Calculated properties

| Compound | Case | Theory | Remark | Result |
|---|---|---|---|---|
| 6.25 cat% Sr-doped polar orthorhombic ZrO2 (Pca21) with charge-compensating vacancies on 3.12% of the oxygen sites and dopants sequentially filling neighboring cation layers perpendicular to the c axis | stress-free, Zr30Sr2O62 cell | DFT-r2SCAN | - | mean static dielectric constant at fixed strain 28.0; static dielectric constant for E ∥ a (long axis), clamped cell 23.5; low-frequency dielectric constant along [010], clamped cell 28.2; static relative permittivity εr along the polar c-axis at constant strain 32.5 |
| RuBr(g) + e⁻ → Ru⁻(g) + Br(g) | - | CCSD(T)//ωB97X-D3(BJ) | not checked against measurements; an atom's spin-orbit lowering may be too small | 0 K thermochemical limit for the reaction 2.15 eV |
| free-standing (101) slab of tetragonal (P42/nmc) Hf0.5Zr0.5O2 with 5 cation layers | indexed on a 3.6 × 3.6 × 5.2 Å cell, Hf and Zr in alternate planes, with 1 HF taken up on each face per 45 Å² cell | LDA on r²SCAN+rVV10 geometries | not checked against measurements; sensitive to the arrangement of H | absolute difference in E_vac between the top and bottom surfaces 0.08 eV |
| elementary step CH3N* → CH3* + N* on the Si-terminated (210) surface of TiSi (cell with b < c < a) | - | harmonic transition-state theory on r²SCAN+rVV10//rev-vdW-DF2 | the same calculation in rev-vdW-DF2 missed its lab check on barriers | log₁₀ of the forward rate constant kf (s⁻¹) at 200 °C -5.0; log₁₀ of the forward rate constant kf (s⁻¹) at 300 °C -1.8; log₁₀ of the forward rate constant kf (s⁻¹) at 400 °C 0.5; common logarithm of the rate constant of the back reaction in s⁻¹ per site, at 300 °C and unit coverages -1.0 |